compound, symmetry, system, method, remark, result
Al₃In₄P₄As₃, "Cm, No. 8", "Ge substituting for P (GeP) (site 3 of 4), 1 in 12", MGGAC, doubtful, total spin magnetic moment of the cell 0.163 μB; largest local magnetic moment (spin contribution) 0.020 μB
Sn3GeSi2N8, R3m, "P substituting for N (next to 2 Si and 2 Sn), 1 in 16", OFR2, doubtful: it includes the strain energy of another functional's geometry, ΔE_sub 2.59 eV
W₂NbVO₁₀, "P4mm, No. 99", "neutral vanadium on the W site, 28-atom cell", TM, "doubtful: the moment doesn't fit the electron count, so bands are partly filled on this k-mesh", calculated largest spacing between adjacent energy levels near the Fermi level 1.571 eV; calculated energy gap between occupied and unoccupied states 0.000 eV
Tl₂Li₃Br₅(010) slab, "C2/m, No. 12", 8.3 Å film, GAM, doubtful: it includes the strain energy of another functional's geometry, specific surface energy 0.16 J/m2